Within DFT-r2SCAN, dichromium nitride (space group #162) is found to have a ΔH$_f$ of -0.4 eV/atom. Measurements on it find a formation enthalpy of -129 kJ/mol. Within DFT-r2SCAN, CsGaSCl$_2$ (space group #71) is found to have a ΔH$_f$ of -1.6 eV/atom. TiRe$_2$Al (space group #225) was studied in DFT-r2SCAN, where its ΔH$_f$ equals -0.2 eV/atom. Within DFT-PBEsol, PbTiS2 (space group R-3m) is found to have a ΔH$_f$ of -1.1 eV/atom.